Mg₃SnSTe₃ in Cm, No. 8
functional: r2SCAN
lowest photon energy hν with α ≥ 10 μm⁻¹: 1.814 eV
optical reflectivity at a wavelength of 589 nm: 39.56 %
589 nm refractive index: 3.814
imaginary part of the refractive index at 589 nm: 1.438
193 nm refractive index: 1.733
imaginary part of the refractive index at 193 nm: 2.237

ordered Zr₀.₅Ti₀.₅O₂ in Pmc2₁, No. 26
functional: revPBE0
lowest photon energy hν with α ≥ 10 μm⁻¹: 5.619 eV
optical reflectivity at a wavelength of 589 nm: 12.27 %
589 nm refractive index: 2.078
imaginary part of the refractive index at 589 nm: 0.000
193 nm refractive index: 2.504
imaginary part of the refractive index at 193 nm: 1.144
experiment: Zr0.5Ti0.5O2 (Pbcn): refractive index = 2.2 (film, at 500 nm)

Sn₂TeSeO₁₀ in C2, No. 5
functional: PBEsol
lowest photon energy hν with α ≥ 10 μm⁻¹: 2.585 eV
optical reflectivity at a wavelength of 589 nm: 16.02 %
589 nm refractive index: 2.316
imaginary part of the refractive index at 589 nm: 0.189
193 nm refractive index: 2.049
imaginary part of the refractive index at 193 nm: 0.604

YScO₄ in Cm, No. 8
functional: r2SCAN-L
lowest photon energy hν with α ≥ 10 μm⁻¹: 4.297 eV
optical reflectivity at a wavelength of 589 nm: 13.84 %
589 nm refractive index: 2.185
imaginary part of the refractive index at 589 nm: 0.000
193 nm refractive index: 2.519
imaginary part of the refractive index at 193 nm: 1.115

SnGeC₅Si in I-4, No. 82
functional: PBEsol
lowest photon energy hν with α ≥ 10 μm⁻¹: 3.138 eV
optical reflectivity at a wavelength of 589 nm: 28.74 %
589 nm refractive index: 3.304
imaginary part of the refractive index at 589 nm: 0.152
193 nm refractive index: 3.119
imaginary part of the refractive index at 193 nm: 2.552

Mg2TeSe in P4/mmm
functional: MS1
lowest photon energy hν with α ≥ 10 μm⁻¹: 3.338 eV
optical reflectivity at a wavelength of 589 nm: 23.43 %
589 nm refractive index: 2.876
imaginary part of the refractive index at 589 nm: 0.012
193 nm refractive index: 2.246
imaginary part of the refractive index at 193 nm: 2.419

CsKS in Pnma
functional: WC
lowest photon energy hν with α ≥ 10 μm⁻¹: 3.424 eV
optical reflectivity at a wavelength of 589 nm: 14.33 %
589 nm refractive index: 2.218
imaginary part of the refractive index at 589 nm: 0.000
193 nm refractive index: 1.285
imaginary part of the refractive index at 193 nm: 1.141

TaNbO5 in P4/nmm
functional: RS-DDH
lowest photon energy hν with α ≥ 10 μm⁻¹: 5.519 eV
optical reflectivity at a wavelength of 589 nm: 12.43 %
589 nm refractive index: 2.089
imaginary part of the refractive index at 589 nm: 0.000
193 nm refractive index: 2.457
imaginary part of the refractive index at 193 nm: 1.392

Se₂Te in C2, No. 5
functional: M06-2X
remark: doubtful
lowest photon energy hν with α ≥ 10 μm⁻¹: 3.557 eV
optical reflectivity at a wavelength of 589 nm: 37.92 %
589 nm refractive index: 4.206
imaginary part of the refractive index at 589 nm: 0.000
193 nm refractive index: 1.087
imaginary part of the refractive index at 193 nm: 3.865

Zn₃TeSe₂ in I2₁2₁2₁, No. 24
functional: HSE12
lowest photon energy hν with α ≥ 10 μm⁻¹: 3.376 eV
optical reflectivity at a wavelength of 589 nm: 27.46 %
589 nm refractive index: 3.200
imaginary part of the refractive index at 589 nm: 0.078
193 nm refractive index: 2.132
imaginary part of the refractive index at 193 nm: 2.573

LiTiIrSn in F-43m
functional: r2SCANh
lowest photon energy hν with α ≥ 10 μm⁻¹: 2.313 eV
optical reflectivity at a wavelength of 589 nm: 44.61 %
589 nm refractive index: 5.022
imaginary part of the refractive index at 589 nm: 0.007
193 nm refractive index: 2.487
imaginary part of the refractive index at 193 nm: 2.343

chalcopyrite cadmium germanium arsenide in I-42d, No. 122
functional: HSE06
lowest photon energy hν with α ≥ 10 μm⁻¹: 1.834 eV
optical reflectivity at a wavelength of 589 nm: 44.34 %
589 nm refractive index: 4.478
imaginary part of the refractive index at 589 nm: 1.474
193 nm refractive index: 1.554
imaginary part of the refractive index at 193 nm: 2.487
experiment: refractive index = 3.55 (chalcopyrite, at 10600 nm)

SrSnO₃ (strontium stannate) in Imma, No. 74, substitutional Ba impurity at the Sr site, 12.5% Ba
functional: PBEsol
lowest photon energy hν with α ≥ 10 μm⁻¹: 3.243 eV
optical reflectivity at a wavelength of 589 nm: 15.79 %
589 nm refractive index: 2.318
imaginary part of the refractive index at 589 nm: 0.034
193 nm refractive index: 2.476
imaginary part of the refractive index at 193 nm: 0.772

Mg2Cd3SSe4 in Cm
functional: r2SCAN
lowest photon energy hν with α ≥ 10 μm⁻¹: 3.153 eV
optical reflectivity at a wavelength of 589 nm: 19.90 %
589 nm refractive index: 2.596
imaginary part of the refractive index at 589 nm: 0.180
193 nm refractive index: 2.090
imaginary part of the refractive index at 193 nm: 1.631

MgGeP₂ (magnesium germanium phosphide) in Fdd2, No. 43
functional: GW (G0W0 from r2SCAN)
lowest photon energy hν with α ≥ 10 μm⁻¹: 2.995 eV
optical reflectivity at a wavelength of 589 nm: 26.93 %
589 nm refractive index: 3.157
imaginary part of the refractive index at 589 nm: 0.000
193 nm refractive index: 2.027
imaginary part of the refractive index at 193 nm: 2.586

SrMg2Al2N4 in Cm
functional: v2-sregTM
lowest photon energy hν with α ≥ 10 μm⁻¹: 3.551 eV
optical reflectivity at a wavelength of 589 nm: 17.11 %
589 nm refractive index: 2.411
imaginary part of the refractive index at 589 nm: 0.000
193 nm refractive index: 2.205
imaginary part of the refractive index at 193 nm: 1.243

BeAg₂SiTe₃Se in P1, No. 1
functional: r2SCAN
lowest photon energy hν with α ≥ 10 μm⁻¹: 2.113 eV
optical reflectivity at a wavelength of 589 nm: 35.00 %
589 nm refractive index: 3.843
imaginary part of the refractive index at 589 nm: 0.439
193 nm refractive index: 1.756
imaginary part of the refractive index at 193 nm: 2.003

Ag₂HgSiS₄ in Pmn2₁, No. 31
functional: HSE06
lowest photon energy hν with α ≥ 10 μm⁻¹: 3.236 eV
optical reflectivity at a wavelength of 589 nm: 19.51 %
589 nm refractive index: 2.580
imaginary part of the refractive index at 589 nm: 0.057
193 nm refractive index: 2.421
imaginary part of the refractive index at 193 nm: 1.199

w-aluminum nitride
functional: TPSS
lowest photon energy hν with α ≥ 10 μm⁻¹: 5.522 eV
optical reflectivity at a wavelength of 589 nm: 13.89 %
589 nm refractive index: 2.188
imaginary part of the refractive index at 589 nm: 0.000
193 nm refractive index: 3.183
imaginary part of the refractive index at 193 nm: 0.785
experiment: refractive index = 2.15 (at 413.3 nm)

MoSSe in Pnnm
functional: r2SCAN+D3(BJ)
lowest photon energy hν with α ≥ 10 μm⁻¹: 1.780 eV
optical reflectivity at a wavelength of 589 nm: 41.20 %
589 nm refractive index: 4.536
imaginary part of the refractive index at 589 nm: 0.458
193 nm refractive index: 1.524
imaginary part of the refractive index at 193 nm: 2.387

In₂CrO₆ in I-42m, No. 121
functional: PBEsol
lowest photon energy hν with α ≥ 10 μm⁻¹: 2.631 eV
optical reflectivity at a wavelength of 589 nm: 23.59 %
589 nm refractive index: 2.889
imaginary part of the refractive index at 589 nm: 0.020
193 nm refractive index: 2.121

Sn₃PbSe₂Te₂ in Imm2, No. 44
functional: HSE06
lowest photon energy hν with α ≥ 10 μm⁻¹: 0.954 eV
optical reflectivity at a wavelength of 589 nm: 60.92 %
589 nm refractive index: 4.940
imaginary part of the refractive index at 589 nm: 3.909
193 nm refractive index: 1.260
imaginary part of the refractive index at 193 nm: 1.562

MgGa₂SnN₄ in Pmm2, No. 25
functional: PBEsol
lowest photon energy hν with α ≥ 10 μm⁻¹: 2.614 eV
optical reflectivity at a wavelength of 589 nm: 21.57 %
589 nm refractive index: 2.687
imaginary part of the refractive index at 589 nm: 0.332
193 nm refractive index: 2.359
imaginary part of the refractive index at 193 nm: 1.532

RuOs₂P₁₂ in P-1, No. 2
functional: r2SCAN+rVV10
lowest photon energy hν with α ≥ 10 μm⁻¹: 2.133 eV
optical reflectivity at a wavelength of 589 nm: 42.53 %
589 nm refractive index: 4.708
imaginary part of the refractive index at 589 nm: 0.433
193 nm refractive index: 2.239
imaginary part of the refractive index at 193 nm: 3.032